TaNbP2 in Pc, (010) surface, 14.1 Å film | WC | WF 3.96 eV
cubic Cs3AlF6, (110) facet, 13.0 Å thick film | GGA-PBEsol | valence band maximum below the vacuum level 6.50 eV
NbWS3Se in P1 | r2SCAN+D3(BJ) | lattice parameter along the a axis 3.287 Å | cell parameter along the b axis 5.702 Å | lattice parameter c 12.79 Å
InAl2P2As in P3m1, Se_P defect (next to 1 Al and 3 In), sublattice concentration 1/8 | mBJ | calculated largest gap near EF 1.788 eV | calculated E_gap (HOMO-LUMO) 0.000 eV